DFT results

| crystal | case | method | remark | mean ICOHP per S–Mo bond, added S with 4 Mo neighbours [eV] | mean sulfur–molybdenum bond order (ICOBI) for added sulfur bound to 4 Mo |
|---|---|---|---|---|---|
| initially bare Mo(110), after adsorbing 14.3 S per nm² | 0.84 nm² cell | r2SCAN+rVV10 | a rebuilt layer, which a real surface needn't reach; from a provisional projection | -2.66 | 0.46 |